DFT results

At the r2SCAN+rVV10 level, polar orthorhombic (Pca21) Hf0.5Zr0.5O2 ((011) film at -1% biaxial strain, one quasi-random Hf16Zr16O64 cell, lowest unconstrained path found for polarization reversal in 32 formula units) shows a volume per cation at the transition state of 33.54 Å³ and a calculated band gap (at the transition state) of 4.65 eV. According to r2SCAN meta-GGA, an O atom (bonded to 1 In and 2 Ga; 3.23 Å from the defect) at an O vacancy with one H 2.8 Å away (charge -1; as H on metal; the missing O was bonded to 4 In; the metals nearest to the vacant site are In at 1.7 Å, In at 2.0 Å, In at 2.2 Å, In at 2.4 Å and Ga at 3.4 Å) in amorphous indium gallium zinc oxide with an atomic ratio of In:Ga:Zn = 3:2:1 (remark: such values missed their lab check; a learned potential made the glass; it may ionize in a larger cell; metals trap two of the electrons, and in HSE06 such forms are almost never as stable as charge +1) has an electric quadrupole coupling constant C_Q of the O-17 nucleus of 4.08 MHz and a ηQ of 0.59. At the HSE06 ΔSCF on r2SCAN+rVV10 geometries level, a C atom (in C2H6In; bonded to 3 H and In; one of 2 alike) of the adsorbed product of the step N-H* + InMe3 → N-InMe2* + CH4 on Si(100)-(2×1), with one NH2 and one H on each dimer, and every NH2 on the same side of the row (coverage 0.85 per nm²) (remark: not checked against measurements; the product may have lower forms) shows a ΔBE(C 1s) vs. C bonded to 3 H and In in InMe3(g) of -1.40 eV. According to r2SCAN meta-GGA, the recoil ejection of P from the surface of bare InP(110) (kick 25° from the outward normal at a random open azimuth to the P atom, which has 3 P-In bonds to the surface and lies 0.01 Å below the highest atom, 1.47 nm² cell at 0 K) (remark: not checked against measurements) has a frozen-geometry removal energy E_rem of neutral P of 5.42 eV. According to PBEsol on HSE06 geometries, a Mn interstitial (Mnᵢ) in zinc-blende Si₀.₅Ge₀.₅ (an ordered alloy, charge 0, spin 3/2, about C3v symmetry, nucleus: Mn with 4 Si at 2.43 to 2.53 Å and 6 Ge at 2.77 to 2.86 Å, part of the defect and with the most spin) (remark: the ground state is unsure) has a net unpaired spin inside the atomic Voronoi polyhedron of 2.893 electrons. At the r2SCAN ΔSCF on r2SCAN+rVV10 geometries level, an O atom (in CH3O3S; bonded to S, and to Hf of the surface; one of 2 alike) of reacted MeSO3H (split into CH3O3S (on Hf) and H (on O)) on hydroxylated m-HfO₂(1̄11) with terminal and bridging OH coverages of 2.3 and 2.3 nm⁻² (0.76 nm⁻² coverage) (remark: not checked against measurements; other products may be lower) shows an initial-state part of the O 1s shift (relative to O bonded to S in gaseous MeSO3H) of 0.25 eV. At the rev-vdW-DF2//r2SCAN+rVV10 level, the reaction CoCp(CO)2 → Co(C5H5)(CO)* + CO* (dissociative adsorption) on unpassivated TiN(100) surface (1.16 nm² supercell) (remark: not checked against measurements; its electronic state is in doubt) shows an E_ads of the unreacted molecule (negative = bound) of -0.94 eV. At the LAK on r2SCAN geometries level, an O atom (bonded to 2 In and 2 Zn; 2.76 Å from the defect) at interstitial H (charge +1; as a hydroxyl; nearest metals Zn at 2.3 Å, Ga at 2.5 Å, Ga at 2.6 Å, Zn at 2.7 Å and Ga at 3.1 Å) in amorphous indium gallium zinc oxide with an atomic ratio of In:Ga:Zn = 1:3:6 (remark: such values missed their lab check; a learned potential made the glass) shows an electric quadrupole coupling constant C_Q of the O-17 nucleus of -2.54 MHz.